Simulation summary

DFT (PBEsol) gives the Mg2CdS2Se(100) surface (#36) (film thickness 6.2 Å) a surface energy of 0.6 J/m².

MACE-MPA-0 (machine-learned potential) gives a neutral In vacancy (next to 2 In and 10 Ti) in Ti5In3 (#65) (indium-rich, 32 atoms/cell) a defect formation energy of 2.6 eV.